Calculated properties

## polar orthorhombic (space group No. 29) ZrO2 co-substituted with Gd (3.12% of cation sites) and Sc (3.12% of cation sites) plus compensating O-site vacancies (1.56% of O sites), stress-free, Zr30GdScO63 SQS supercell, one configuration
r²SCAN+rVV10 results
V per cation: 34.16 Å³
mean displacement of the anions along the polar axis from the cubic fluorite positions: 0.272 angstrom

## S in the Mo Σ17 (530)[001] symmetric tilt GB (bcc), solute concentration at the boundary of 1 atom/0.87 nm²
DFT (r2SCAN) results
remark: not checked against measurements
ΔE_seg,FS from substitutional bulk Mo, minimum-energy site on either fracture surface, negative if bound: -4.84 eV

## gas-phase electron–GeO(OH) collision process yielding the Ge(OH)⁺ fragment ion, a neutral O atom and 2 free electrons
PBE0-D3(BJ)//ωB97X-D3(BJ) results
remark: not checked against measurements
0 K thermochemical threshold energy: 10.98 eV

## gas-phase reaction Zr(CH3)2Cp2 → Zr(CH3)Cp2 + CH3
a collision-limit estimate on ωB97M(2)//PBE0-D3(BJ) with Lindemann falloff results
remark: not checked against measurements
log10 of the upper-bound rate coefficient in s⁻¹ (300 °C, 100 Pa N2 buffer gas): -5.3

## amorphous In-Ga-Zn oxide (In:Ga:Zn = 2:1:1), O atom (bonded to 1 In and 3 Zn; 3.90 Å from the defect) at interstitial H (charge -1; as a hydroxyl; nearest metals Ga at 2.3 Å, Ga at 2.4 Å, Zn at 2.6 Å, Zn at 2.6 Å and Zn at 2.6 Å)
DFT (r2SCAN) results
remark: not checked against measurements; a learned potential made the glass; it may ionize in a larger cell; metals trap two of the electrons, and in HSE06 such forms are almost never as stable as charge +1; without the cell's charged background, about 0.2 eV higher per unit of positive charge; with the core hole its sign may differ
O 1s binding energy shift without final-state effects, relative to the O average in the defect-free film: 0.37 eV
initial-state ΔBE(O 1s) vs. the same atom without the defect: -0.14 eV

## gaseous GaCl3(PH3)⁻, doublet, in loosely held pieces, anion of: trichloro(phosphine)gallium
ωB97X-D3(BJ) results
vibrational zero-point energy: 0.783 eV
lowest harmonic wavenumber ν̃_min: 29 cm⁻¹
highest vibrational frequency in the harmonic approximation: 2492 cm⁻¹

## α-quartz SiO2, C incorporated on the Si sublattice neighboring N incorporated on the O sublattice (CSi–NO), charge 0, spin 1/2, about C1 symmetry, nucleus: O with 2 Si at 1.61 Å, 2.74 Å from the atom with the most spin
PBEsol on HSE06 geometries results
a_iso(¹⁷O): -1.53 MHz
¹⁷O anisotropic HFCC A_aniso (A∥ = A_iso + 2A_aniso): -6.61 MHz
e²qQ/h for ¹⁷O: -5.10 MHz
net spin within the atom's Voronoi cell: 0.038 electrons

## H-terminated Si(111) (one H per surface Si atom), etch step (*Si)GeHCl2 → *SiH + GeCl2(g) (GeCl2 leaving), simulation cell of 1.15 nm²
transition-state theory on rev-vdW-DF2//r²SCAN+rVV10 results
remark: r2SCAN+rVV10 missed its lab check on barriers
base-10 logarithm of the rate constant k (s⁻¹) for crossing the activation barrier at 25 °C: -10.9
base-10 logarithm of the rate constant k (s⁻¹) for crossing the activation barrier at 250 °C: -0.7
base-10 logarithm of the rate constant k (s⁻¹) for crossing the activation barrier at 600 °C: 4.7

## otherwise uncovered (10-10) surface of AlN, reaction In(CH3)3(g) + NH2* → NH(In(CH3)2)* + CH4(g) (exchange with a surface group; the two bonds swap partners) at a surface Al atom, neighbouring N site occupied by H, cell area 1.23 nm²
ωB97M-V//r²SCAN+rVV10 results
remark: not checked against measurements; other bonds change too; the reference surface relaxed to a lower form; the surface rearranged as it relaxed
reverse barrier height with respect to the products in their adsorbed state: 1.41 eV

## HfCl4 adsorbed on amorphous Si3N4 with 4.3 NH2 and 4.3 NH per nm², coverage 0.86 per nm², intact
rev-vdW-DF2//r²SCAN+rVV10 results
remark: not checked against measurements; one small patch, and a learned potential made the glass; the surface is metastable, as it has a lower form
E_ads (negative for stable adsorption): -1.84 eV

## NiAl (Pm-3m, No. 221), Li incorporated on the Ni sublattice (LiNi)
optB86b-vdW on r²SCAN geometries results
remark: not checked against measurements
solution energy of Li relative to bulk Li and bulk Ni: 0.93 eV

## O vacancy near the interface of Al2O3 on cation-terminated In0.5Ga0.5As(001), 3.3 Å into the amorphous Al2O3 from interface 2, the lower cation-terminated (001) face of In0.5Ga0.5As against Al2O3, at a site bonded to 3 Al
DFT (r2SCAN) results
remark: one site in one model; shallow levels aren't counted; a nearby site is lower; a lower state of another sort isn't counted; a lower structure may be missing
equilibrium defect charge state across the full band gap of In0.5Ga0.5As: 2 e